First-principles data

At the r2SCAN + spin-orbit coupling level, KIO2Cl2 [Cmcm] shows an electronic band gap at the r2SCAN+SOC level of 3.67 eV. At the DFT (r2SCAN) level, antiperovskite Mn3ZnN [Pm-3m] shows an interband part of Im ε(ω) at a photon energy of 3 eV of 11 and an interband part of Im ε(ω) at a photon energy of 5 eV of 8.8.